First-principles data

crystal  space group  theory  formation energy referenced to the Pmm2 phases of MgGeCS and MgGeCSe [meV/atom]
Mg2Ge2C2SeS  Fmm2  PBE+D3  2.146